Simulation summary

| Formula | Space group | Case | Theory | Remark | Result |
|---|---|---|---|---|---|
| hafnon (HfSiO4) | - | (Si_Hf–F_O) defect complex, charge +1, atom: Si with 5 O at 1.70 to 1.99 Å and 1 Si at 2.55 Å, part of the defect | HSE06 ΔSCF on r2SCAN geometries | such values missed their lab check; the frozen core may make Si's shifts 10 to 20% too large | Si 2p binding energy shift with respect to the pristine bulk 2.77 eV |
| Hf0.5Zr0.5O2 on SiO2 (both amorphous) | - | Si atom (bonded to 4 O at 1.59 to 1.71 Å; 2.1 Å from the defect's centre; 1.7 Å into the amorphous SiO2 from the interface) at an O vacancy (charge +2; 0.3 Å into the amorphous Hf0.5Zr0.5O2 from the interface) in a stack | r2SCAN ΔSCF on HSE06 geometries | atoms' shifts narrowly missed their lab check; one small model of the interface; includes a wider rearrangement of the stack; atoms move off their sites; the frozen core made Si's shifts 12% too large in test molecules | Si 2p binding energy shift relative to the average inside the defect-free amorphous SiO2 1.42 eV |
| SiO2 on 4H-SiC(1-100) | - | Si atom (bonded to 3 C at 1.87 to 1.93 Å and 1 Si at 2.51 Å; 1.9 Å from the defect's centre; 5.4 Å into the 4H-SiC from the interface) at a C vacancy (charge -2; 5.6 Å into the 4H-SiC from the interface) in a stack | PBEsol ΔSCF on HSE06 geometries | atoms' shifts narrowly missed their lab check; one small model of the interface; the frozen core made Si's shifts 12% too large in test molecules | ΔEB(Si 2p) relative to the same atom in the defect-free system -1.71 eV; Si 2p initial-state shift referenced to the same atom without the defect -1.38 eV; screening part of the defect-induced Si 2p core-level shift (same atom, with vs. without the defect) -0.33 eV |
| simulation model 2 of a non-crystalline SiO2 layer over non-crystalline InGaZnO4 | - | Si atom (bonded to 4 O at 1.60 to 1.64 Å; 2.8 Å from the defect's centre; 3.6 Å into the amorphous SiO2 from the interface) at an O vacancy (charge 0; 2.9 Å into the amorphous SiO2 from the interface) in a stack | r2SCAN ΔSCF on HSE06 geometries | atoms' shifts narrowly missed their lab check; one small model of the interface; includes a wider rearrangement of the stack; atoms move off their sites; the carrier is trapped on other atoms nearby; the frozen core made Si's shifts 12% too large in test molecules | Si 2p binding energy shift relative to the average inside the defect-free amorphous SiO2 0.26 eV |
| SiO2-covered Si3N4 | - | Si atom (bonded to 3 O at 1.59 to 1.62 Å and 1 N at 1.69 Å; 4.2 Å from the defect's centre; 0.4 Å into the amorphous SiO2 from the interface) at interstitial O (charge +1; spin moment 1 μB; 0.6 Å into the amorphous Si3N4 from the interface) in a stack | HSE06 ΔSCF | atoms' shifts narrowly missed their lab check; one small model of the interface; the mean of any spin-split line; the frozen core made Si's shifts 12% too large in test molecules; includes this model's interface dipole | Si 2p binding energy shift relative to the average inside the defect-free amorphous Si3N4 0.99 eV |
| Si4O5N2/Si(001) | - | Si atom (bonded to 1 H at 1.47 Å, 1 N at 1.71 Å and 2 Si at 2.33 to 2.35 Å; bonded to the added H; 1.2 Å into the Si from the interface) at interstitial H (charge 0; spin moment 1 μB; at the interface) in a stack | HSE06 ΔSCF | atoms' shifts narrowly missed their lab check; one small model of the interface; the mean of any spin-split line; atoms move off their sites; the frozen core made Si's shifts 12% too large in test molecules | ΔEB(Si 2p) relative to the same atom in the defect-free system -0.98 eV |
| Al2O3/Si(001) | - | Si atom (bonded to 1 P at 2.29 Å and 3 Si at 2.36 to 2.44 Å; bonded to the added P; 1.7 Å into the Si from the interface) at a Si dangling bond (backed by three Si) with P in place of the Si (charge 0; 0.7 Å into the Si from the interface) in a stack | PBEsol ΔSCF on HSE06 geometries | atoms' shifts narrowly missed their lab check; one small model of the interface; the frozen core made Si's shifts 12% too large in test molecules | ΔEB(Si 2p) relative to the same atom in the defect-free system 0.47 eV; Si 2p initial-state shift referenced to the same atom without the defect 0.50 eV; screening part of the defect-induced Si 2p core-level shift (same atom, with vs. without the defect) -0.03 eV |
| SiO2/Si(001) | - | Si atom (bonded to 3 O at 1.60 to 1.62 Å and 1 Sb at 2.63 Å; bonded to the added Sb; 0.1 Å into the Si from the interface) at a Si dangling bond (backed by three Si, a model of the Pb1 centre) with Sb in place of the Si (charge 0; 0.3 Å into the Si from the interface) in a stack | HSE06 ΔSCF | atoms' shifts narrowly missed their lab check; one small model of the interface; the frozen core made Si's shifts 12% too large in test molecules | ΔEB(Si 2p) relative to the same atom in the defect-free system 0.00 eV |
| cubic Y2O3 | - | (Si_Y–Ge_Y) defect complex, charge +2, on the Y site with 6 O at 2.25 to 2.33 Å, atom: Si with 4 O at 1.66 to 1.69 Å, part of the defect | PBEsol ΔSCF on r2SCAN geometries | such values missed their lab check; the frozen core may make Si's shifts 10 to 20% too large | Si 2p core-level binding energy shift relative to substitutional Si on the Y site in charge state +1 0.04 eV |
| HfO2/SiO2 on strained Si0.75Ge0.25(001) with the in-plane lattice constant of Si | - | Si atom (bonded to 1 O at 1.64 Å, 1 S at 2.03 Å and 2 Ge at 2.43 to 2.44 Å; bonded to the added S; at the Si0.75Ge0.25/SiO2 interface at the channel's lower face) at a Si dangling bond (backed by two Ge and one O) with added S (charge -1; 0.9 Å into the amorphous SiO2 from the Si0.75Ge0.25/SiO2 interface at the channel's lower face) in a stack | r2SCAN ΔSCF on HSE06 geometries | atoms' shifts narrowly missed their lab check; one small model of the interface; the alloy is an ordered stand-in; the frozen core made Si's shifts 12% too large in test molecules | ΔEB(Si 2p) relative to the same atom in the defect-free system -0.34 eV |
| α-Al2O3 | R-3c | Si on Al's site next to interstitial O, charge -3, atom: Si with 4 O at 1.72 to 1.89 Å, part of the defect | r2SCAN ΔSCF | such values missed their lab check; the frozen core may make Si's shifts 10 to 20% too large | Si 2p core-level binding energy shift relative to substitutional Si on the Al site in charge state +1 -4.54 eV; initial-state Si 2p binding-energy shift with respect to the Si_Al defect with charge +1 -4.31 eV; final-state component of the Si 2p CLS (vs. Si_Al with q = +1) -0.23 eV |